{"compound": "BaPb4Sb2Te3", "space_group": "R-3m", "method": "optB86b-vdW", "formation energy [eV/atom]": -0.40}
{"compound": "F6GaMo", "space_group": "R-3", "method": "r²SCAN+U", "formation energy [eV/atom]": -2.86}